CuAgIrBr6 (R3)
functional: SevenNet-0 (machine-learned potential)
remark: doubtful: it includes the strain energy of another functional's geometry
mixing energy relative to Ag2IrBr6 and Cu2IrBr6 in the R-3 structure: 3.062 meV per atom